Computed values

ThCr2Si2-type As2BaPd2(100), 9.0 Å thick layer by GGA-PBE → mean distance to the nearest neighbour 2.668 Å, distance between the film's outermost nuclei 7.105 Å, shortest distance between two atoms 2.519 Å
2H-WSe2 (space group P63/mmc), neutral W vacancy, 24-atom cell by GGA-PBEsol (remark: doubtful: the moment doesn't fit the electron count, so bands are partly filled on this k-mesh) → net spin moment of the cell 0.741 μB, largest spin moment on one atom 0.111 μB
GePt2Si, film with its surfaces parallel to the (010) planes, about 12 Å thick, orientation given in the ordered crystal's axes, with lead in place of the outermost germanium by GGA-PBEsol → computed band gap 0.00 eV
trigonal GaInSSe (space group P3m1, No. 156), two-dimensional (2D) nanosheet, 2L by optB88-vdW → computed band gap 1.18 eV
trigonal AlAsGaSb (space group P3m1, No. 156) by DFT-LDA (remark: doubtful: it includes the strain energy of another functional's geometry) → formation energy -0.23 eV/atom
HfTi2VO8 (space group Pm), neutral Ti vacancy (site 1 of 2), 24-atom cell by WC → net spin moment of the cell 2 μB, largest spin moment on one atom 0.586 μB
monoclinic gallium aluminum arsenide Ga4Al3As7 (space group Cm, No. 8), v_{Ga} (q = 0) (site 4 of 4), supercell of 42 atoms by GGA-PBEsol → mean outward shift of the defect site's first shell of neighbours -0.257 Å, largest shift of a host atom 0.300 Å
tetragonal hafnium zirconium oxide HfZrO4 (space group P-4m2, No. 115) by GGA-PBEsol → lattice constant a 3.569 Å, lattice constant c 5.154 Å, density 8.440 g/cm³, mean distance to the nearest neighbour 2.067 Å, mean distance from Zr to its 4 nearest neighbours 2.073 Å
trigonal Cd3S4Se2Zn3 (space group P3m1, No. 156), v_{Cd} (q = 0) (site 3 of 3), supercell of 36 atoms by WC → computed widest gap near the Fermi level 0.921 eV, computed gap between filled and empty levels 0.000 eV
Bi2Sb4Te9 (space group P1), As substituting for Te (site 3 of 9), 1 in 18 by r2SCAN+D3(BJ) → substitution energy 0.89 eV
magnesium cadmium chloride MgCdCl4, two-dimensional (2D) nanosheet by revPBE+D3 → ionization potential 7.85 eV
AlV3 (space group Fm-3m) by MS2 → density of states within about 0.4 eV of the Fermi level 1.025 states/eV per atom